Computed values

With LAK ΔSCF on r2SCAN geometries, we obtain for a Zn atom (neighbours O at 1.95, 1.97 and 2.04 Å; H at 1.61 Å; nearest metal Zn at 2.80 Å; 1.61 Å from the defect) at an O vacancy holding two H (charge 0; as two H on metals; the missing O was bonded to 1 In and 2 Zn; nearest metals Zn at 1.9 Å, In at 2.1 Å, Zn at 2.1 Å, Zn at 2.8 Å and Zn at 3.0 Å) in amorphous mixed oxide of indium, gallium and zinc in the atomic proportions 5:1:6 (remark: not checked against measurements; a learned potential made the glass; includes a lasting rearrangement of the glass) a core-level Zn 2p binding-energy shift (relative to its element's mean in the defect-free film) of 0.14 eV.
With r2SCAN ΔSCF, we obtain for a Zn atom (neighbours O at 1.96, 2.12 and 2.15 Å; H at 1.78 Å; nearest metal Zn at 2.51 Å; 1.56 Å from the defect) at an O vacancy holding one H (charge -1; as H on metal; the missing O was bonded to 1 Ga and 3 Zn; nearest metals Zn at 1.6 Å, Zn at 1.8 Å, Ga at 1.9 Å, Zn at 2.0 Å and In at 3.4 Å) in amorphous InGaZnO4 (a-InGaZnO4) (remark: not checked against measurements; a learned potential made the glass; metals trap two of the electrons, and in HSE06 such forms are almost never as stable as charge +1; without the cell's charged background, about 0.2 eV higher per unit of positive charge) a core-level Zn 2p binding-energy shift (relative to its element's mean in the defect-free film) of 0.01 eV.
Calculations on a Zn atom (neighbours O at 1.88, 1.90 and 1.93 Å; nearest metal Zn at 2.84 Å; 2.27 Å from the defect) at an O vacancy (charge +2; the missing O was bonded to 1 Ga and 2 Zn; nearest metals Zn at 2.3 Å, Zn at 2.4 Å, Zn at 2.9 Å, Ga at 3.0 Å and Ga at 3.1 Å) in amorphous mixed oxide of indium, gallium and zinc in the atomic proportions 1:3:6 with LAK ΔSCF on r2SCAN geometries (remark: not checked against measurements; a learned potential made the glass; includes a lasting rearrangement of the glass; without the cell's charged background, about 0.2 eV higher per unit of positive charge) yield a core-level Zn 2p binding-energy shift (relative to its element's mean in the defect-free film) of 0.65 eV.
With r2SCAN ΔSCF, we obtain for a Zn atom (neighbours O at 1.95, 1.98 and 2.02 Å; H at 1.76 Å; nearest metal Zn at 2.90 Å; 1.76 Å from the defect) at an O vacancy holding two H (charge +2; as one H on metal and a hydroxyl; the missing O was bonded to 4 Zn; nearest metals Zn at 1.9 Å, Zn at 1.9 Å, Zn at 2.1 Å, Zn at 3.2 Å and Zn at 3.4 Å) in non-crystalline In-Zn oxide of metal composition In:Zn = 1:3 (remark: not checked against measurements; a learned potential made the glass; without the cell's charged background, about 0.2 eV higher per unit of positive charge) a core-level Zn 2p binding-energy shift (relative to its element's mean in the defect-free film) of 0.69 eV.
With LAK ΔSCF on r2SCAN geometries, we obtain for a Zn atom (with a share of the trapped electrons; neighbours O at 1.87, 1.94 and 2.05 Å; nearest metal In at 2.71 Å; 2.23 Å from the defect) at an O vacancy (charge 0; the missing O was bonded to 1 In and 3 Zn; nearest metals In at 1.5 Å, Zn at 1.9 Å, Zn at 2.2 Å, Zn at 2.9 Å and Zn at 3.3 Å) in non-crystalline In-Zn oxide of metal composition In:Zn = 1:1 (remark: not checked against measurements; a learned potential made the glass) a core-level Zn 2p binding-energy shift (relative to its element's mean in the defect-free film) of -0.10 eV.
Calculations on a Zn atom (neighbours O at 1.96, 1.98, 2.12 and 2.23 Å; H at 1.81 Å; nearest metal Zn at 2.68 Å; 1.81 Å from the defect) at an O vacancy with one H 4.2 Å away (charge -1; as H on metal; the missing O was bonded to 2 In and 2 Zn; the metals nearest to the vacant site are In at 1.6 Å, Zn at 2.0 Å, Zn at 2.5 Å, In at 3.1 Å and Zn at 3.3 Å) in non-crystalline In-Zn oxide of metal composition In:Zn = 1:2 with HSE06 ΔSCF on r2SCAN geometries (remark: not checked against measurements; a learned potential made the glass; it may ionize in a larger cell; metals trap two of the electrons, and in HSE06 such forms are almost never as stable as charge +1; without the cell's charged background, about 0.2 eV higher per unit of positive charge) yield a core-level Zn 2p binding-energy shift (relative to its element's mean in the defect-free film) of -0.11 eV.
With r2SCAN ΔSCF on HSE06 geometries, we obtain for a Zn atom (bonded to 4 O at 1.95 to 2.19 Å and 1 Cl at 2.38 Å; bonded to the added Cl; 2.2 Å into the amorphous InGaZnO4 from the interface) at an O vacancy with added Cl (charge +1; 3.3 Å into the amorphous InGaZnO4 from the interface) in a stack of amorphous SiO2 on an amorphous InGaZnO4 substrate (remark: atoms' shifts narrowly missed their lab check; one small model of the interface; includes a wider rearrangement of the stack) a core-level Zn 2p binding-energy shift (relative to the same atom without the defect) of 0.76 eV.
With HSE06 ΔSCF on r2SCAN geometries, we obtain for a Zn atom (neighbours O at 1.90, 2.03, 2.04 and 2.05 Å; nearest metal Zn at 2.79 Å; 3.89 Å from the defect) at interstitial H (charge +1; as a hydroxyl; nearest metals Ga at 2.4 Å, Zn at 2.6 Å, Ga at 3.2 Å, Zn at 3.4 Å and Zn at 3.6 Å) in non-crystalline Ga-Zn oxide of metal composition Ga:Zn = 1:1 (remark: not checked against measurements; a learned potential made the glass; includes a lasting rearrangement of the glass; without the cell's charged background, about 0.2 eV higher per unit of positive charge) a core-level Zn 2p binding-energy shift (relative to its element's mean in the defect-free film) of 0.00 eV.
With r2SCAN ΔSCF, we obtain for a Zn atom (neighbours O at 1.98, 2.00, 2.11, 2.24, 2.29 and 2.47 Å; nearest metal Zn at 2.87 Å) in non-crystalline Ga-Zn oxide of metal composition Ga:Zn = 2:1 (defect-free, quenched sample 3) (remark: not checked against measurements; a learned potential made the glass) a core-level Zn 2p binding-energy shift (relative to its element's mean in the defect-free film) of 0.07 eV.
Calculations on a Zn atom (neighbours O at 1.90, 1.96, 2.03 and 2.08 Å; nearest metal Zn at 2.68 Å; 3.79 Å from the defect) at interstitial H (charge +1; as a hydroxyl; nearest metals Zn at 2.4 Å, Zn at 2.5 Å, Zn at 2.5 Å, In at 2.6 Å and In at 3.0 Å) in amorphous mixed oxide of indium, gallium and zinc in the atomic proportions 2:1:2 with LAK ΔSCF on r2SCAN geometries (remark: not checked against measurements; a learned potential made the glass; includes a lasting rearrangement of the glass; without the cell's charged background, about 0.2 eV higher per unit of positive charge) yield a core-level Zn 2p binding-energy shift (relative to its element's mean in the defect-free film) of -0.14 eV.
Calculations on a Zn atom (with a share of the trapped electrons; neighbours O at 1.94, 2.00 and 2.21 Å; nearest metal Zn at 2.48 Å; 2.31 Å from the defect) at interstitial H (charge -1; as a hydroxyl; nearest metals Zn at 2.3 Å, Zn at 2.4 Å, Zn at 2.6 Å, Zn at 2.7 Å and Ga at 3.0 Å) in non-crystalline Ga-Zn oxide of metal composition Ga:Zn = 1:2 with r2SCAN ΔSCF (remark: not checked against measurements; a learned potential made the glass; metals trap two of the electrons, and in HSE06 such forms are almost never as stable as charge +1; includes a lasting rearrangement of the glass; without the cell's charged background, about 0.2 eV higher per unit of positive charge) yield a core-level Zn 2p binding-energy shift (relative to its element's mean in the defect-free film) of -0.32 eV.
Calculations on a Zn atom (neighbours O at 1.87, 1.93 and 2.15 Å; H at 1.76 Å; nearest metal Zn at 2.58 Å; 1.76 Å from the defect) at an O vacancy holding one H (charge -1; as H on metal; the missing O was bonded to 4 Zn; nearest metals Zn at 1.9 Å, Zn at 1.9 Å, Zn at 2.0 Å, Zn at 2.5 Å and In at 3.0 Å) in non-crystalline In-Zn oxide of metal composition In:Zn = 1:5 with r2SCAN ΔSCF (remark: not checked against measurements; a learned potential made the glass; it may ionize in a larger cell; metals trap two of the electrons, and in HSE06 such forms are almost never as stable as charge +1; without the cell's charged background, about 0.2 eV higher per unit of positive charge) yield a core-level Zn 2p binding-energy shift (relative to its element's mean in the defect-free film) of 0.51 eV.
Calculations on a Zn atom (neighbours O at 1.92, 1.99 and 2.00 Å; H at 1.78 Å; nearest metal In at 2.90 Å; 1.78 Å from the defect) at interstitial H (charge -1; as H on metal; nearest metals Zn at 1.8 Å, In at 1.9 Å, Ga at 2.9 Å, Zn at 2.9 Å and In at 3.1 Å) in amorphous In-Ga-Zn oxide (In:Ga:Zn = 1:4:1) with HSE06 ΔSCF on r2SCAN geometries (remark: not checked against measurements; a learned potential made the glass; usually not the lowest form at this charge; without the cell's charged background, about 0.2 eV higher per unit of positive charge) yield a core-level Zn 2p binding-energy shift (relative to its element's mean in the defect-free film) of 0.01 eV.
Calculations on a Zn atom (neighbours O at 1.93, 1.97, 2.01 and 2.02 Å; nearest metal In at 3.07 Å; 2.23 Å from the defect) at an O vacancy (charge +2; the missing O was bonded to 2 In and 1 Zn; nearest metals Zn at 2.2 Å, In at 2.3 Å, In at 2.9 Å, Ga at 3.0 Å and In at 3.6 Å) in amorphous mixed oxide of indium, gallium and zinc in the atomic proportions 10:1:1 with HSE06 ΔSCF on r2SCAN geometries (remark: not checked against measurements; a learned potential made the glass; without the cell's charged background, about 0.2 eV higher per unit of positive charge) yield a core-level Zn 2p binding-energy shift (relative to its element's mean in the defect-free film) of 0.03 eV.
With LAK ΔSCF on r2SCAN geometries, we obtain for the nearest metal to an H on metal at interstitial H (charge -1) in amorphous mixed oxide of indium, gallium and zinc in the atomic proportions 2:1:3 (remark: not checked against measurements; a learned potential made the glass; without the cell's charged background, about 0.2 eV higher per unit of positive charge; some sites aren't minima in HSE06; some sites include a lasting rearrangement of the glass; most sites probably have a lower form) a core-level Zn 2p binding-energy shift (relative to its element's mean in the defect-free film, mean over 17 sites where that is Zn) of 0.08 eV, a core-level Zn 2p binding-energy shift (relative to its element's mean in the defect-free film, lowest of 17 sites where that is Zn) of -0.58 eV and a core-level Zn 2p binding-energy shift (relative to its element's mean in the defect-free film, highest of 17 sites where that is Zn) of 0.66 eV.
With HSE06 ΔSCF on r2SCAN geometries, we obtain for the metal atom (of those within 4 Å) whose 1s level changes most at an O vacancy (charge +2) in amorphous mixed oxide of indium, gallium and zinc in the atomic proportions 1:1:2 (remark: not checked against measurements; a learned potential made the glass; without the cell's charged background, about 0.2 eV higher per unit of positive charge; some sites include a lasting rearrangement of the glass) a core-level Zn 2p binding-energy shift (relative to its element's mean in the defect-free film, mean over 22 sites where that is Zn) of 0.77 eV, a core-level Zn 2p binding-energy shift (relative to its element's mean in the defect-free film, lowest of 22 sites where that is Zn) of -0.13 eV, a core-level Zn 2p binding-energy shift (relative to its element's mean in the defect-free film, highest of 22 sites where that is Zn) of 1.08 eV, a core-level Zn 2p binding-energy shift (relative to its element's mean in the defect-free film, mean over the 18 sites where it's bonded to 3 O) of 0.84 eV and a core-level Zn 2p binding-energy shift (relative to its element's mean in the defect-free film, mean over the 3 sites where it's bonded to 4 O) of 0.49 eV.
With HSE06 ΔSCF on r2SCAN geometries, we obtain for the nearest metal to an H on metal at interstitial H (charge -1) in non-crystalline In-Zn oxide of metal composition In:Zn = 2:1 (remark: not checked against measurements; a learned potential made the glass; without the cell's charged background, about 0.2 eV higher per unit of positive charge; some sites may ionize in a larger cell; some sites include a lasting rearrangement of the glass; most sites probably have a lower form) a core-level Zn 2p binding-energy shift (relative to its element's mean in the defect-free film, mean over 16 sites where that is Zn) of 0.04 eV, a core-level Zn 2p binding-energy shift (relative to its element's mean in the defect-free film, lowest of 16 sites where that is Zn) of -0.46 eV, a core-level Zn 2p binding-energy shift (relative to its element's mean in the defect-free film, highest of 16 sites where that is Zn) of 0.44 eV, a core-level Zn 2p binding-energy shift (relative to its element's mean in the defect-free film, mean over the 11 sites where it's bonded to 3 O and 1 H) of 0.10 eV and a core-level Zn 2p binding-energy shift (relative to its element's mean in the defect-free film, mean over the 4 sites where it's bonded to 4 O and 1 H) of -0.04 eV.
With HSE06 ΔSCF on r2SCAN geometries, we obtain for a Zn atom (neighbours O at 1.98, 2.02, 2.08, 2.14 and 2.17 Å; nearest metal In at 2.89 Å) in amorphous In-Ga-Zn oxide (In:Ga:Zn = 3:1:1) (defect-free, quenched sample 7) (remark: not checked against measurements; a learned potential made the glass) a core-level Zn 2p binding-energy shift (relative to its element's mean in the defect-free film) of -0.02 eV.
With r2SCAN ΔSCF, we obtain for a Zn atom (neighbours O at 1.90, 1.95, 2.00 and 2.03 Å; nearest metal Zn at 2.88 Å; 3.94 Å from the defect) at interstitial H (charge +1; as a hydroxyl; nearest metals Zn at 2.3 Å, Ga at 2.3 Å, Zn at 2.8 Å, Ga at 2.9 Å and Ga at 3.0 Å) in amorphous In-Ga-Zn oxide (In:Ga:Zn = 1:3:2) (remark: not checked against measurements; a learned potential made the glass; includes a lasting rearrangement of the glass; without the cell's charged background, about 0.2 eV higher per unit of positive charge) a core-level Zn 2p binding-energy shift (relative to its element's mean in the defect-free film) of 0.31 eV.
With HSE06 ΔSCF, we obtain for a Zn atom (bonded to 3 O at 1.89 to 2.01 Å and 1 N at 1.96 Å; bonded to the added N; 1.4 Å into the amorphous In3GaZn2O8 from the interface) at an O vacancy with added NH (charge 0; 0.1 Å into the amorphous In3GaZn2O8 from the interface) in a stack of amorphous HfO2 on an amorphous In3GaZn2O8 substrate (remark: atoms' shifts narrowly missed their lab check; one small model of the interface; a lower structure may be missing) a core-level Zn 2p binding-energy shift (relative to the same atom without the defect) of -0.21 eV.
Calculations on a Zn atom (neighbours O at 2.08, 2.08, 2.09, 2.09, 2.13 and 2.47 Å; nearest metal In at 2.99 Å) in amorphous mixed oxide of indium, gallium and zinc in the atomic proportions 3:2:1 (defect-free, quenched sample 5) with r2SCAN ΔSCF (remark: not checked against measurements; a learned potential made the glass) yield a core-level Zn 2p binding-energy shift (relative to its element's mean in the defect-free film) of -0.04 eV.
Calculations on a Zn atom (with a share of the trapped electrons; neighbours O at 1.97, 2.12 and 2.18 Å; nearest metal Zn at 2.46 Å; 1.78 Å from the defect) at an O vacancy holding one H (charge -1; as H on metal; the missing O was bonded to 4 Zn; nearest metals Zn at 1.6 Å, Zn at 1.8 Å, Zn at 2.1 Å, Zn at 2.3 Å and Zn at 3.1 Å) in non-crystalline Ga-Zn oxide of metal composition Ga:Zn = 1:5 with r2SCAN ΔSCF (remark: not checked against measurements; a learned potential made the glass; it may ionize in a larger cell; metals trap two of the electrons, and in HSE06 such forms are almost never as stable as charge +1; without the cell's charged background, about 0.2 eV higher per unit of positive charge) yield a core-level Zn 2p binding-energy shift (relative to its element's mean in the defect-free film) of 0.20 eV.
With r2SCAN ΔSCF, we obtain for a Zn atom (neighbours O at 2.00, 2.03, 2.07, 2.08 and 2.08 Å; nearest metal Zn at 2.95 Å; 2.66 Å from the defect) at interstitial H (charge +1; as a hydroxyl; nearest metals Zn at 2.4 Å, Zn at 2.5 Å, Zn at 2.7 Å, Zn at 2.8 Å and Ga at 3.1 Å) in amorphous mixed oxide of indium, gallium and zinc in the atomic proportions 3:1:2 (remark: not checked against measurements; a learned potential made the glass; without the cell's charged background, about 0.2 eV higher per unit of positive charge) a core-level Zn 2p binding-energy shift (relative to its element's mean in the defect-free film) of -0.08 eV.
Calculations on Ti on Zn's site in zinc-blende ZnSe in F-43m (charge +2, atom: Zn with 4 Se at 2.42 to 2.58 Å, 4.1 Å from the defect) with r2SCAN ΔSCF (remark: such values missed their lab check, which had only other elements) yield a core-level Zn 2p binding-energy shift (relative to the perfect crystal) of 0.73 eV, an initial-state part of the Zn 2p shift (relative to the perfect crystal) of 0.76 eV and a final-state (screening) part of the Zn 2p shift (relative to the perfect crystal) of -0.03 eV.
Calculations on a Zn atom (bonded to 4 O at 1.95 to 2.07 Å; 1.3 Å from the defect's centre; 0.7 Å into the amorphous In3GaZn2O8 from the interface) at an In vacancy with added 2 H (charge +1; 1.5 Å into the amorphous In3GaZn2O8 from the interface) in a stack of amorphous Al2O3 on an amorphous In3GaZn2O8 substrate with HSE06 ΔSCF (remark: atoms' shifts narrowly missed their lab check; one small model of the interface; includes a wider rearrangement of the stack) yield a core-level Zn 2p binding-energy shift (relative to the same atom without the defect) of 0.69 eV.
With HSE06 ΔSCF on r2SCAN geometries, we obtain for a Zn atom (neighbours O at 1.90, 1.95 and 1.98 Å; nearest metal Ga at 3.02 Å; 2.55 Å from the defect) at interstitial H (charge +1; as a hydroxyl; nearest metals Ga at 2.3 Å, Ga at 2.5 Å, Zn at 2.6 Å, Ga at 2.6 Å and Zn at 3.1 Å) in amorphous Ga-Zn oxide (Ga:Zn = 5:1) (remark: not checked against measurements; a learned potential made the glass; without the cell's charged background, about 0.2 eV higher per unit of positive charge) a core-level Zn 2p binding-energy shift (relative to its element's mean in the defect-free film) of 0.72 eV.
Calculations on a missing S atom neighboring a missing S atom (V_S–V_S) in zinc-blende ZnS (charge 0, atom: Zn with 3 S at 2.26 to 2.27 Å, 2.7 Å from the defect) with PBEsol ΔSCF on r2SCAN geometries (remark: such values missed their lab check, which had only other elements) yield a core-level Zn 2p binding-energy shift (relative to the perfect crystal) of 0.48 eV.
With HSE06 ΔSCF on r2SCAN geometries, we obtain for a H interstitial defect neighboring Cu-site Zn (H_i–Zn_Cu) in cuprite dicopper oxide (charge 0, atom: Zn with 1 H at 1.62 Å and 2 O at 1.91 to 1.95 Å, part of the defect) (remark: such values missed their lab check, which had only other elements) a core-level Zn 2p binding-energy shift (relative to Zn on Cu's site at charge +1) of -1.37 eV.
With HSE06 ΔSCF on r2SCAN geometries, we obtain for a Zn atom (neighbours O at 1.96 and 1.97 Å; H at 1.64 Å; nearest metal Zn at 2.73 Å; 1.47 Å from the defect) at an O vacancy with one H 2.3 Å away (charge -1; as H on metal; the missing O was bonded to 1 In and 2 Zn; the metals nearest to the vacant site are Zn at 1.5 Å, Zn at 1.6 Å, In at 1.8 Å, In at 3.0 Å and In at 3.7 Å) in amorphous In-Zn oxide (In:Zn = 5:1) (remark: not checked against measurements; a learned potential made the glass; it may ionize in a larger cell; metals trap two of the electrons, and in HSE06 such forms are almost never as stable as charge +1; without the cell's charged background, about 0.2 eV higher per unit of positive charge) a core-level Zn 2p binding-energy shift (relative to its element's mean in the defect-free film) of 0.06 eV.